- TaTi<sub>2</sub> in Fd-3m: PBEsol (remark: without LO-TO splitting) highest zone-center phonon 357 cm⁻¹
- HfTiRhAu3 in P4mm: PBEsol formation energy -0.6 eV per atom
- C22H17N in C2, at 3 GPa: HSE06+D3 calculated smallest direct gap 3.600 eV
- Hf<sub>4</sub>Pt<sub>4</sub>Zn<sub>3</sub>Cd in P-1, -1.2% biaxial strain in the (010) plane: r2SCAN lattice constant a 4.905 Å, lattice constant b 6.967 Å, lattice constant c 6.833 Å, density 14.54 g/cm³, mean distance to the nearest neighbour 2.672 Å, shortest distance from Zn to its first shell of neighbours 2.585 Å
- CoAsO<sub>4</sub> in P2/m: r2SCAN+rVV10 hole mass (harmonic mean over directions) 3.935 m_e, shear modulus (Hill average) 60.98 GPa, Young's modulus (Hill average) 149.5 GPa, Poisson's ratio (Hill average) 0.226
- Na<sub>2</sub>IrBr<sub>5</sub> in P4/mmm: r2SCAN volume 32 Å³ per atom
- Ba<sub>2</sub>Ni<sub>4</sub>Zn<sub>3</sub>Ga in P-4m2: PBEsol formation energy -0.1 eV per atom
- B<sub>4</sub>NP<sub>2</sub>As in Pm: PBEsol elastic Debye temperature 913.1 K
- SrAu<sub>4</sub>As<sub>4</sub> in I4/m: r2SCAN density of states within about 0.2 eV of the Fermi level 0.221 states/eV per atom
- Ba<sub>4</sub>AsO<sub>6</sub> in R-3c: PBEsol lowest optical phonon at the zone centre (negative if imaginary) -436.8 cm⁻¹
- KSbN<sub>2</sub> in Fd-3m: WC calculated band gap 0.0 eV
- ZrNb<sub>2</sub>MoSi<sub>4</sub> in R-3m: r2SCAN density of states within about 0.2 eV of the Fermi level 0.648 states/eV per atom
- Bi<sub>2</sub>VAsO<sub>8</sub> in I-4: PBEsol hole mass (harmonic mean over directions) 1.112 m_e, median energy of the optical transitions 5.809 eV
- wurtzite GaAs, +1.8% shear strain between [0001] and [1-100]: HSE06+BSE median energy of the optical transitions 3.782 eV
- In2AsP in Imma: PET-OMAD-S (machine-learned potential) transverse speed of sound in a polycrystal 2.197 km/s, elastic Debye temperature 262.9 K
- K<sub>2</sub>VBr<sub>6</sub> in Fm-3m, spins alternating (001) planes: mBEEF magnetic moment 0.0 μB per atom
- AgCoCl<sub>3</sub> in Cmc2<sub>1</sub>: r2SCAN+D3(BJ) magnetic moment 0.6 μB per atom
- LiNbO<sub>2</sub> in P6<sub>3</sub>/mmc: r2SCAN electron effective mass 1.66 electron masses
- Mg<sub>2</sub>InSbO<sub>6</sub> in R3, +2% uniaxial strain along [0001]: HSE06 mean transverse strain -0.466 %
- Ba2In7Sn in P-4m2, -1.5% uniaxial strain along [110]: PET-MAD-S 1.6 (machine-learned potential) volume 30 Å³ per atom
- TaNb<sub>2</sub>Ru<sub>8</sub>Co in Cm: r2SCAN shortest distance from Ru to its first shell of neighbours 2.692 Å, longest distance from Ru to its first shell of neighbours 2.778 Å
- MgZnSe<sub>2</sub> in P-6m2: PET-MAD-S 1.6+D3(BJ) (machine-learned potential) bulk modulus 59 GPa
- PbZrP<sub>2</sub>O<sub>8</sub> in C2/m, on the lattice of BaZrP2O8: r2SCAN (remark: doubtful) electron effective mass 1.38 electron masses
- Pd2CuAuZn in Cmcm: HSE12s density of states within about 0.2 eV of the Fermi level 0.228 states/eV per atom
- MgSc<sub>2</sub>HfO<sub>6</sub> in P-6m2: HSE06 (remark: doubtful: it includes the strain energy of another functional's geometry) formation energy -3.3 eV per atom
- KB<sub>6</sub> in Pm-3m: r2SCAN formation energy -0.1 eV per atom
- Zr2PtS2Se4 in P3m1: vdW-DF-cx calculated smallest direct gap 0.835 eV
- BaFePtO<sub>6</sub> in P-31c, spins ferromagnetic: r2SCAN lattice constant a 5.111 Å, lattice constant c 11.44 Å, density 6.217 g/cm³, mean distance to the nearest neighbour 1.955 Å
- BaIn<sub>4</sub>As<sub>2</sub> in C2/m: r2SCAN formation energy -0.4 eV per atom
- Hf<sub>2</sub>VRu in P4/mmm: rSCAN (remark: not the ground state) density of states within about 0.2 eV of the Fermi level 0.536 states/eV per atom, mean Fermi velocity 3.163 10⁵ m/s, spin polarisation near the Fermi level -60.18 %, largest spin moment on one atom 2.038 μB
- MnAg<sub>10</sub> in C2/m: PET-OMat-S (machine-learned potential) formation energy 0.0 eV per atom
- Sr<sub>2</sub>Fe<sub>3</sub>O<sub>5</sub> in Cmmm, spins alternating (100) planes: SOGGA11 density of states within about 0.4 eV of the Fermi level 0.728 states/eV per atom, largest spin moment on one atom 2.998 μB